orthorhombic LiSi2N3 (Cmc2_1) / G0W0 from r2SCAN, before the exciton / calculated Eg (G0W0, no excitonic correction): 7.43 eV